Simulation summary

RPBE predicts that diffusion of the interstitial H along the coincidence interface of IrAl(110) with O-terminated α-quartz SiO2(0001) (matched at 10:6 surface cells, rotated by 0°, SiO2 strained by 1.4% and -0.6%) (remark: the same calculation in r2SCAN missed its lab check; an idealized interface) has a segregation energy referenced to the identical defect in bulk IrAl (negative values favor segregation) of -2.37 eV.
PBEsol gives diffusion of the pair of substitutional Sn and a vacancy on Al sites along the Σ5 (310)[001] symmetric tilt grain boundary in CsCl-type IrAl (remark: not checked against measurements) a segregation energy referenced to the identical defect in bulk IrAl (negative values favor segregation) of -1.72 eV.